Calculated properties

[HSE06 on r2SCAN geometries] non-crystalline In2O3, O atom (bonded to 4 In; 2.74 Å from the defect) at an O vacancy holding two H (charge +2; as one H on metal and a hydroxyl; the missing O was bonded to 4 In; nearest metals In at 2.0 Å, In at 2.3 Å, In at 2.4 Å, In at 2.9 Å and In at 4.0 Å) (remark: such values missed their lab check; a learned potential made the glass): ¹⁷O NMR quadrupolar coupling parameter C_Q = 1.98 MHz
[DD-RSH-CAM] cubic ordered ZnSe0.25S0.75 in P-43m, #215, Si-for-S substitution (SiS), atomically ordered alloy (remark: a further charge may be stable): highest stable defect charge state = 4 e, lowest value of q among the stable charge states = -2 e
[r2SCAN+rVV10] substrate-free Hf0.5Zr0.5O2 film 6 cation layers thick, cut parallel to the (112) plane of the tetragonal P42/nmc crystal, pristine surface, alternating planes of hafnium and zirconium, indexed using lattice parameters 3.6, 3.6 and 5.2 Å (remark: not checked against measurements; the film left that phase as it relaxed, and what it became depends on the search): excess stress per surface transverse to the 5.06 Å cell edge (positive values tensile) = -0.05 N/m
[transition-state theory on HSE06-D3(BJ)//r2SCAN+rVV10 with a ωB97M-V cluster correction] amorphous SiO2 with 4.1 × 10¹⁴ OH groups/cm², reaction O-H* + SiMe2Cl2 → O-SiMe2Cl* + HCl (first ligand exchange), cell area 1.45 nm² (remark: r2SCAN+rVV10 missed its lab check on barriers; one patch of a glass that a learned potential made): log10 surface reaction rate constant (s⁻¹, from the adsorbed state, 400 °C) = 1.2
[r2SCAN with a full core hole] a-Ga-Zn-O (cation ratio Ga:Zn = 5:1), O atom (neighbours Ga at 1.82 Å (which has 4 O), Ga at 1.96 Å (4 O), Zn at 2.07 Å (6 O)), no defects, quench #6, broadening = 1 eV, energy calibrated to expt. ZnO peak (remark: not checked against measurements; a learned potential made the glass): X-ray absorption cross-section σ at O K-edge peak 1 of 2 = 1.09 Mb, σ_abs at O K-edge peak 2 of 2 = 0.52 Mb
[binary-encounter-Bethe (BEB) theory on G0W0 levels//ωB97X-D3(BJ)] gaseous MoHF3, name: trifluorohydridomolybdenum (remark: not checked against measurements): total cross section for ionization by electron impact at 70 eV = 8.22 Å², total cross section for ionization by electron impact at 100 eV = 8.60 Å², total cross section for ionization by electron impact at 200 eV = 7.65 Å², total cross section for ionization by electron impact at 500 eV = 4.95 Å², total cross section for ionization by electron impact at 1000 eV = 3.13 Å²
[r2SCAN on HSE06 geometries] beta-N4Si3, Ag-for-Si substitution (AgSi), charge +1, spin 2, about Cs symmetry, nucleus: Si with 4 N at 1.71 to 1.76 Å, 1.76 Å from the atom with the most spin, the lower in axial coupling's size of 2 such (remark: the ground state is unsure): net unpaired spin inside the atomic Voronoi polyhedron = 0.002 electrons
[DD-PBE0 on HSE06 geometries] antiferrodistortive O3SrTi, Ir-for-Ti substitution (IrTi), charge 0, spin 1/2, about C1 symmetry, nucleus: O with 2 Ti at 1.89 to 2.03 Å and 2 Sr at 2.67 to 2.69 Å, 4.26 Å from the atom with the most spin (remark: some of the distortion may be the host's own): ¹⁷O isotropic hyperfine coupling constant = -1.11 MHz, ¹⁷O dipolar hyperfine coupling T (A∥ = a_iso + 2T) = -1.40 MHz, ¹⁷O quadrupolar coupling constant CQ = -0.94 MHz, net unpaired spin inside the atomic Voronoi polyhedron = 0.008 electrons